First-principles data

With DFT-LDA, we obtain for Co12Cu3Pd [P-6m2] a magnetic moment per atom of 1.14 μ_B/atom. With optB88-vdW+U, we obtain for InDySe2 [R-3m] a magnetic moment per atom of 1.16 μ_B/atom. Calculations on Co3Al2 [R-3m] (-1.6% uniaxial strain along [0001]) with r²SCAN yield a magnetic moment per atom of 0.67 μ_B/atom. Calculations on Ni4Pd4Fe [C2/m] (+1% biaxial strain in the (100) plane) with GGA-PBEsol yield a magnetic moment per atom of 0.78 μ_B/atom. With vdW-DF-cx, we obtain for C6H6Cl6FeO9Ru2 [P-1] (at 0.5 GPa) a magnetic moment per atom of 0.13 μ_B/atom. Calculations on Ni3Cd [I4/mmm] (on the lattice of Ni3Ga) with r²SCAN yield a magnetic moment per atom of 0.32 μ_B/atom. With GGA-PBEsol, we obtain for Ti2Co3Si [P-3m1] a magnetic moment per atom of 0.43 μ_B/atom. Calculations on MnIn2S2Se2 [C2] (spins parallel) with HSE yield a magnetic moment per atom of 0.71 μ_B/atom. With r²SCAN+rVV10, we obtain for Fe2AsI [R3m] (at 6 GPa) a magnetic moment per atom of 1.20 μ_B/atom. Calculations on Pt4FeMn3 [P4/mmm] with TASK (remark: not the ground state) yield a magnetic moment per atom of 2.18 μ_B/atom. With AM05, we obtain for CrPt4CoP [P4/mmm] (remark: doubtful) a magnetic moment per atom of 0.30 μ_B/atom. With PBEsol+SOC, we obtain for YbMn2Sn2 [I4/mmm] (remark: not the ground state; 4f moments left out) a magnetic moment per atom of 0.96 μ_B/atom.